Calculated properties

Task: estimate the HSE06 on r2SCAN geometries result for an O atom (bonded to 2 In, 1 Ga and 1 Zn; 3.35 Å from the defect) at interstitial H (charge +1; as a hydroxyl; nearest metals Ga at 2.3 Å, Ga at 2.4 Å, In at 2.6 Å, Ga at 3.0 Å and Ga at 3.0 Å) in a-InGaZnO4 obtained at a quenching rate of 3 K ps⁻¹ (remark: such values missed their lab check; a learned potential made the glass).
Answer: C_Q(¹⁷O) 2.16 MHz